Calculated properties

We ran DFT (r2SCAN) on Ga on the Ti site in Ruddlesden–Popper Ti2Sr3O7 (space group I4/mmm, #139) (on 1 of 8 sublattice sites) and found that its a-axis lattice constant is 3.904 angstrom, its length of lattice vector c is 20.33 angstrom, its ⟨d⟩ from the doped site to its 6 NNs is 1.982 angstrom and its ΔV_atom/V_atom is 0.024 %.
We ran hybrid DFT (HSE06) on Bi on the Ba site in TaLaBa2O6 (space group R-3, #148) (on 1 of 6 sublattice sites) and found that its a-axis lattice constant is 6.107 angstrom, its length of lattice vector c is 14.86 angstrom, its ⟨d⟩ from the doped site to its 3 NNs is 2.379 angstrom and its ΔV_atom/V_atom is -0.649 %.